Computed values

crystal  system  functional  remark  result
glassy Ga₂O₃  Ga atom (bonded to 4 O; 3.20 Å from the defect) at an O vacancy holding one H (charge +1; as H on metal; the missing O was bonded to 3 Ga; nearest metals Ga at 1.9 Å, Ga at 2.2 Å, Ga at 2.2 Å, Ga at 3.2 Å and Ga at 3.4 Å)  LAK on r2SCAN geometries  such values missed their lab check; a learned potential made the glass  C_Q (e²qQ/h) of ⁷¹Ga -16.8 MHz
wurtzite aluminum nitride  B-vacancy pair (B_Al–v_N), charge +2, spin 1/2, about Cs symmetry, nucleus: Al with 4 N at 1.88 to 1.91 Å, 3.0 Å from the atom with the most spin, mean of 2 alike  DD-PBE0 on HSE06 geometries  the sign means little, as η is near 1  ²⁷Al quadrupolar coupling constant -2.26 MHz